Simulation summary

Compound & Symmetry & Method & Incompressibility [GPa] \\
\hline
YRh4Ga3 & P4/mmm & r2SCAN meta-GGA & 174 \\